Computed values

Task: estimate the r2SCAN result for tetragonal AgMgSc [I4mm].
Answer: E$_{form}$ -0.15 eV atom⁻¹

Task: estimate the PBEsol result for hexagonal SnAuLa [P6$_3$mc].
Answer: E$_{form}$ -0.89 eV atom⁻¹